Task: estimate the PET-OMAD-S (machine-learned potential) result for Sn4GeS3Te2 in R3m (+1% biaxial strain in the (0001) plane, other dimensions held).
Answer: total energy per atom referenced to zero strain 1.720 meV/atom and half-trace of the in-plane stress tensor (compression negative) 1.074 GPa

Task: estimate the SevenNet-l3i5 (machine-learned potential) result for wurtzite BeTe in P63mc (-3.6% biaxial strain parallel to (0001)).
Answer: total energy per atom referenced to zero strain 23.43 meV/atom and half-trace of the in-plane stress tensor (compression negative) -4.922 GPa

Q: What does PBEsol give for wurtzite GaSb (applied [1-100]–[11-20] shear of +2.25%)?
A: The total energy per atom referenced to zero strain is 1.335 meV/atom and the shear stress is 0.689 GPa.

Task: estimate the rigid-ion Morse (force field) result for GeSi2O6 in C222 (+1% biaxial strain parallel to (100)).
Answer: total energy per atom referenced to zero strain 1.789 meV/atom and half-trace of the in-plane stress tensor (compression negative) 1.928 GPa

Q: What does LDA give for cubic SrTiO3 in Pm-3m (-1% biaxial strain parallel to (001))?
A: The total energy per atom referenced to zero strain is 3.426 meV/atom and the half-trace of the in-plane stress tensor (compression negative) is -4.524 GPa.

Task: estimate the PET-MAD-S 1.6 (machine-learned potential) result for PtPdSi in F-43m (-1.5% biaxial strain parallel to (001)).
Answer: total energy per atom referenced to zero strain 3.813 meV/atom and half-trace of the in-plane stress tensor (compression negative) -2.461 GPa

Task: estimate the PET-MAD-S 1.6 (machine-learned potential) result for Cd2TiSnO6 in R3 (-0.8% biaxial strain parallel to (0001)).
Answer: total energy per atom referenced to zero strain 1.707 meV/atom and half-trace of the in-plane stress tensor (compression negative) -2.718 GPa

Q: What does PBE give for HfZrO4 in P-4m2 (+2.4% biaxial strain in the (001) plane)?
A: The total energy per atom referenced to zero strain is 20.96 meV/atom and the half-trace of the in-plane stress tensor (compression negative) is 12.05 GPa.

Task: estimate the PET-OMat-S (machine-learned potential) result for PtGe2 in Pnnm (applied [010]–[100] shear of +1.5%).
Answer: total energy per atom referenced to zero strain 0.945 meV/atom and shear stress 1.039 GPa

Task: estimate the LDA result for ordered Si0.5Ge0.25Sn0.25 in P-4m2 (-0.75% biaxial strain parallel to (001)).
Answer: total energy per atom referenced to zero strain 1.074 meV/atom and half-trace of the in-plane stress tensor (compression negative) -0.953 GPa

Task: estimate the PBE result for ordered Hf1.5Zr0.5CN in C2/m (+2.4% equibiaxial strain in (001), other strain components zero) (remark: doubtful).
Answer: total energy per atom referenced to zero strain 25.04 meV/atom

Q: What does PET-OMat-S+D3(BJ) (machine-learned potential) give for Sn4GeS5Se5 in P3m1 (-1.5% biaxial strain in the (0001) plane)?
A: The total energy per atom referenced to zero strain is 4.472 meV/atom and the half-trace of the in-plane stress tensor (compression negative) is -2.019 GPa.

Task: estimate the PET-OMat-S (machine-learned potential) result for TbNi4Si in Cmmm (+0.5% biaxial strain in the (001) plane).
Answer: total energy per atom referenced to zero strain 0.562 meV/atom and half-trace of the in-plane stress tensor (compression negative) 1.279 GPa

Q: What does PET-MAD-S 1.6 (machine-learned potential) give for ordered In0.5Al0.5P0.5As0.5 in Pmm2 (applied [100]–[001] shear of +3%)?
A: The total energy per atom referenced to zero strain is 3.283 meV/atom and the shear stress is 1.427 GPa.

Task: estimate the PET-OMAD-S (machine-learned potential) result for pyrochlore La2Ti2O7 (+1% biaxial strain parallel to (001)).
Answer: total energy per atom referenced to zero strain 2.065 meV/atom and half-trace of the in-plane stress tensor (compression negative) 2.240 GPa

Task: estimate the SevenNet-0 (machine-learned potential) result for rock-salt NbC in Fm-3m (-0.8% biaxial strain in the (001) plane).
Answer: total energy per atom referenced to zero strain 3.036 meV/atom and half-trace of the in-plane stress tensor (compression negative) -5.456 GPa

Task: estimate the PBE result for ordered Ga0.75Al0.25N in Cm (+3% biaxial strain parallel to (001)).
Answer: total energy per atom referenced to zero strain 19.07 meV/atom and half-trace of the in-plane stress tensor (compression negative) 8.675 GPa

Task: estimate the EAM (force field) result for Co3NiCu in R3m (+1.6% uniaxial strain along [0001]).
Answer: total energy per atom referenced to zero strain 2.186 meV/atom and axial stress under uniaxial loading (tensile positive) 3.817 GPa

Task: estimate the PET-OMAD-S (machine-learned potential) result for InGaS3 in C2/m (+1% biaxial strain parallel to (001)).
Answer: total energy per atom referenced to zero strain 1.685 meV/atom and half-trace of the in-plane stress tensor (compression negative) 1.228 GPa

Task: estimate the CHGNet 0.3.0 (machine-learned potential) result for ReMoO6 in P4/mmm (-2% biaxial strain parallel to (001)).
Answer: total energy per atom referenced to zero strain 19.01 meV/atom and half-trace of the in-plane stress tensor (compression negative) -11.80 GPa

Q: What does PBEsol give for InGaAlN3 in P3m1 (uniaxially strained by -1.2% along [0001])?
A: The total energy per atom referenced to zero strain is 1.862 meV/atom and the axial stress under uniaxial loading (tensile positive) is -3.898 GPa.

Q: What does PBE give for ordered Hf0.75Zr0.25O2 in Pmm2 (+2.4% equibiaxial strain in (100), other strain components zero)?
A: The total energy per atom referenced to zero strain is 12.90 meV/atom and the half-trace of the in-plane stress tensor (compression negative) is 7.433 GPa.

Task: estimate the WC result for zinc-blende ZnS in F-43m (+1% biaxial strain parallel to (111)).
Answer: total energy per atom referenced to zero strain 1.951 meV/atom and half-trace of the in-plane stress tensor (compression negative) 1.587 GPa

Task: estimate the PBEsol result for ordered Sc0.5Ga0.5N in P3m1 (+3% biaxial strain parallel to (11-20)).
Answer: total energy per atom referenced to zero strain 17.47 meV/atom and half-trace of the in-plane stress tensor (compression negative) 7.503 GPa

Q: What does vdW-DF2 give for Se in P3121 (-2% biaxial strain parallel to (0001))?
A: The total energy per atom referenced to zero strain is 1.964 meV/atom and the half-trace of the in-plane stress tensor (compression negative) is -0.524 GPa.

Q: What does PBEsol give for AlAsO4 in I-4 (+1.6% equibiaxial strain in (001), other strain components zero)?
A: The total energy per atom referenced to zero strain is 0.622 meV/atom and the half-trace of the in-plane stress tensor (compression negative) is 0.694 GPa.

Task: estimate the MACE-MPA-0 (machine-learned potential) result for Zr3Ta5C8 in R-3m (uniaxially strained by -0.8% along [0001]).
Answer: total energy per atom referenced to zero strain 1.173 meV/atom and axial stress under uniaxial loading (tensile positive) -3.987 GPa

Task: estimate the PBE result for ordered In0.25Ga0.75Sb in Pm (under uniaxial strain of -4.5% in the [001] direction, other dimensions fixed).
Answer: total energy per atom referenced to zero strain 16.73 meV/atom and axial stress under uniaxial loading (tensile positive) -3.833 GPa

Q: What does LDA give for ordered Sb2Se0.5Te2.5 in R-3m (-0.75% biaxial strain parallel to (001))?
A: The total energy per atom referenced to zero strain is 0.883 meV/atom and the half-trace of the in-plane stress tensor (compression negative) is -0.616 GPa.

Task: estimate the PET-MAD-S 1.6 (machine-learned potential) result for Sn2Ge2STe3 in Cm (+2% biaxial strain in the (010) plane, other dimensions held).
Answer: total energy per atom referenced to zero strain 4.604 meV/atom and half-trace of the in-plane stress tensor (compression negative) 1.218 GPa

Q: What does PBE+D3(BJ) give for ordered Hf0.5Zr0.5Cl4 in P2 (+3% equibiaxial strain in (001), other strain components zero)?
A: The total energy per atom referenced to zero strain is 3.781 meV/atom and the half-trace of the in-plane stress tensor (compression negative) is 0.839 GPa.

Task: estimate the PBE result for 2H-SiC in P63mc (+2% biaxial strain in the (0001) plane, other dimensions held).
Answer: total energy per atom referenced to zero strain 14.50 meV/atom and half-trace of the in-plane stress tensor (compression negative) 10.86 GPa